{"formula": "Mg2Zn3SeTe4", "sg": "Imm2, No. 44", "xc": "LDA", "hole mass (harmonic mean over directions) [m_e]": 0.278}